Calculated properties

We ran r2SCANh on Sr$_{3}$NaGeSe$_{3}$ [I$\bar{4}$3m] and found that its formation enthalpy is -1.79 eV per atom.

We ran r2SCAN on RbK2PrV2O8 [C2/m] and found that its formation enthalpy is -2.76 eV per atom.

We ran PBEsol on Nb4Ge3 [I-43d] and found that its formation enthalpy is -0.43 eV per atom.

When PtNi$_{9}$ [P4/mmm] is calculated with r2SCAN, the formation enthalpy is 0.01 eV per atom. Experimentally, Pt0.1Ni0.9 (alloy, Fm-3m) has a formation enthalpy of -2.72 kJ/mol, or -0.0282 eV/atom (298 K, solid solution, from solid Pt and Ni).

We ran r2SCAN on Cu$_{2}$Ta$_{3}$C$_{2}$ [R$\bar{3}$m] and found that its formation enthalpy is -0.32 eV per atom.

When HfN [P63/mmc] (no spin) is calculated with r2SCAN, the formation enthalpy is -1.92 eV per atom. In experiments on HfN (NaCl type, Fm-3m), the formation enthalpy is -369.4 kJ/mol.

We ran r2SCAN on Hf$_{3}$NaN$_{4}$ [P6$_{3}$/mmc] and found that its formation enthalpy is -1.68 eV per atom.

When Al$_{4}$Si$_{3}$O$_{12}$ [I222] is calculated with r2SCANh, the formation enthalpy is -3.13 eV per atom.

We ran r2SCAN on half-Heusler PtScSb and found that its formation enthalpy is -1.30 eV per atom.

When Al$_{3}$BeMgBO$_{8}$ [Pmn2$_{1}$] is calculated with r2SCAN, the formation enthalpy is -3.12 eV per atom.

We ran r2SCAN+rVV10 on ThMgN$_{2}$ [R$\bar{3}$m] and found that its formation enthalpy is -1.38 eV per atom.

We ran r2SCAN on Fe4CoAs4 [Cm] and found that its formation enthalpy is -0.09 eV per atom.

We ran HSE06 on V$_{2}$Mn$_{3}$O$_{8}$ [P4$_{3}$32] and found that its formation enthalpy is -2.28 eV per atom.

When CaV3O6 [P42/nmc] is calculated with r2SCAN, the formation enthalpy is -2.80 eV per atom.

We ran r2SCAN on LiMgCdGaO4 [Pc] and found that its formation enthalpy is -2.12 eV per atom.

We ran r2SCAN on Sn$_{2}$Ti$_{6}$H [I4/mmm] (no spin) and found that its formation enthalpy is -0.37 eV per atom.